DFT results

[r²SCAN] chalcopyrite CuInS2 (I-42d), (110) surface, 9.9 Å film (remark: doubtful: it includes the strain energy of another functional's geometry): E_surf = 0.51 J/m2
[LDA] NiZr2 (I4/mcm), point defect Cu_Ni, 12.5% Cu doping, +1.2% biaxial strain in the (001) plane: mean density of states in a window of roughly ±0.4 eV centred on EF = 1.065 states/eV per atom
[SevenNet-0 (machine-learned potential)] SnGe2Si3N8 (Pm), neutral Si-on-Ge antisite (site 1 of 2), 42-atom cell, from the pure elements: formation enthalpy = -2.42 eV
[PBEsol] MoSi2-type FeAl2 (I4/mmm), (110) surface, 10.5 Å film (remark: doubtful): average distance from each atom to its closest neighbor = 2.446 Å, distance between the top and bottom atomic planes of the slab = 8.509 Å, shortest interatomic contact = 2.412 Å